Experimentally, unstrained HgSe (F-43m) has a band gap of 0.0 eV (zero-gap material). According to GW (G0W0@PBE), cinnabar-type HgSe (same cell size and shape as HgS) has a calculated direct gap Eg,dir of 1.145 eV. At the GW (G0W0@HSE06) level, AlGaN2 [R-3m] shows a calculated direct gap Eg,dir of 4.694 eV. At the HSEsol level, CsNa2P [R-3m] shows a calculated direct gap Eg,dir of 0.834 eV and a hole effective mass (harmonic mean over directions) of 0.412 m₀. According to r²SCAN0, Ca4GeTe2S3 [C2] (-2.4% uniaxial deformation along [100]) has a calculated direct gap Eg,dir of 3.490 eV.